First-principles data

According to r2SCAN+SOC, the (0001) surface of hcp Ru (P63/mmc) (12.7 Å film) has a DOS near E_F (about ±0.2 eV) of 0.945 states/eV per atom.
At the optB88-vdW level, an isolated sheet of ordered BiSbS1.5Te1.5 (#12) (1 layer) shows a formation energy of -0.19 eV/atom.
At the PBE+D3(BJ) level, an isolated sheet of ordered MoSSe0.5Te0.5 (#8) (2 layers) shows a cleavage energy of 0.69 J/m2.
At the GGA-PBE level, a neutral Zn-on-Pt antisite (12-fold site) in Pt5ZnP (P4/mmm) (28-atom cell, from the pure elements) shows a ΔE_f of -0.47 eV.
At the HSE level, an isolated sheet of Ge2CrMoTe6 shows a net magnetic moment μ of 0.60 μB/atom.
According to DFT-LDA, the (10-10) surface of ordered Sn0.5Ge0.5 (#186) (11.1 Å film, hydrogen-capped) has an electron affinity (EA) of 4.00 eV.
Measurements on Ge3N4 (phase not stated) find a formation enthalpy of -65.3 kJ/mol (298 K). At the PBE+D3(BJ) level, β-Ge3N4 (#176) (remark: doubtful: it includes the strain energy of another functional's geometry) shows a formation energy of -0.04 eV/atom.
At the GGA-PBE level, the (11-20) surface of Sn2CuNi3 (#187) (6.5 Å film) shows a surface energy γ of 0.89 J/m2.
According to PBE+D3(BJ), Sc replacing Mo (site 2 of 2) in ordered W0.25Mo0.75Se2 (#187) (1 in 9) (remark: doubtful) has a net μ_spin per cell of 0.199 μ_B and a largest local magnetic moment (spin contribution) of 0.048 μ_B.
At the DFT-LDA level, a sheet of SnBiSbTe4 (P21/m) (1 layer) shows a VBM depth below vacuum of 5.12 eV.
Experiment gives SiO2 (quartz, P3121) a mean surface energy of 0.78 J/m² (powder). At the MACE-MPA-0 (machine-learned potential) level, the (0001) surface of α-quartz SiO2 (P3221) (5.5 Å film) shows a surface energy γ of 2.20 J/m2.
According to DFT-LDA, the (001) surface of Ge (#96) (5.3 Å film, hydrogen-capped) has a VBM depth below vacuum of 4.90 eV.
According to HSE06@PBE, GaAl5PN5 (#8) has a calculated VBM–CBM gap of 2.62 eV.
At the DFT-LDA level, IrCdO3 (#63) shows a DOS near E_F (about ±0.4 eV) of 0.616 states/eV per atom and a largest local magnetic moment (spin contribution) of 0.000 μ_B.
At the GGA-PBE level, Re replacing Os in OsLiO3 (#167) (1 in 8) (remark: doubtful) shows a substitution energy of -2.09 eV.
At the DFT-LDA level, Sn3Si5 (R3) (remark: doubtful: it includes the strain energy of another functional's geometry) shows a formation energy of 0.26 eV/atom.